First-principles data

Formula & Space group & Case & Theory & Result \\
\hline
NbTi3Sb2P2 & P3m1 & - & GGA-PBEsol & bulk modulus B 132 GPa \\
PbCdSnS3 & P3m1, trigonal & - & WC & computed electronic band gap 0.41 eV \\
Lu2ScInO & P4/mmm, tetragonal & - & HSE & density of electronic states g(E) within roughly 0.2 eV on either side of the Fermi level 0.625 states/eV per atom \\
LaW2Ge2C & P4/mmm, tetragonal & - & rev-vdW-DF2 & density of electronic states g(E) within roughly 0.4 eV on either side of the Fermi level 0.473 states/eV per atom \\
Rb2Li2TeSe & Imma, orthorhombic & +1% uniaxial strain along [001] & mBEEF & elastic strain energy 0.173 meV atom⁻¹; uniaxial stress (tension positive) 0.234 GPa \\
W8Hg & I4/mmm, tetragonal & +2.4% uniaxial strain along [001] & CHGNet 0.3.0 (machine-learned potential) & atomic volume 16.5 Å³ per atom \\
PbCd3Se3Te & Pmm2, orthorhombic & - & GGA-PBEsol & lowest zone-center optical phonon frequency (negative if imaginary) 20.99 cm⁻¹; orientationally averaged electronic relative permittivity ε_r,∞ 7.854; polarization-averaged long-wavelength refractive index 2.803 \\
famatinite Cu3SbS4 & I-42m & - & LDA (VWN) & density of electronic states g(E) within roughly 0.4 eV on either side of the Fermi level 0.297 states/eV per atom \\